Calculated properties

Within r2SCAN with HSE06 band edges, an interstitial boron atom in elemental silicon (under the most favourable growth conditions for the dopant, Δμ_B = -0.06 eV relative to the elemental phase) (remark: a lower state may be missing; not checked against measurements) is found to have an E_form at the VBM (q = 0) of 3.92 eV and an E_form at the VBM (q = -1) of 4.87 eV.
the gas-phase dissociative ionization e⁻ + SnClBr → SnCl⁺ + Br + 2 e⁻ was studied in PBE0-D3(BJ)//ωB97X-D3(BJ) (remark: not checked against measurements), where its minimum energy thermochemically required for the reaction at 0 K equals 10.59 eV.
Within optB88-vdW//rev-vdW-DF2, AlHCp adsorbed on Al/Rh-terminated RhAl(110) (remark: the same calculation in rev-vdW-DF2 missed its lab check; some starts fell apart, so it may be short-lived) is found to have a formation energy (reference species: Al(s), CH4(g), H2(g)) of 3.82 eV.
Within PBEsol + Boltzmann transport, Ni3Sn [Pmmn] (cell chosen so that a < b) (remark: the same calculation in r2SCAN missed its lab check) is found to have a phonon-limited electrical resistivity along a at 373 K of 8.40 micro-ohm cm, a b-axis phonon-limited resistivity at 373 K of 11.6 micro-ohm cm, a c-axis phonon-limited resistivity at 373 K of 9.33 micro-ohm cm and a direction-averaged phonon-limited resistivity at 373 K of 9.61 micro-ohm cm.